DFT results

| Crystal | Case | Theory | Dipole moment [D] | Mean Nd-N bond length [Å] |
|---|---|---|---|---|
| gaseous Nd(iPr-guan)3 | from the crystal with space group C2/c, 4 formula units per primitive cell | rev-vdW-DF2 | 0.03 | 2.485 |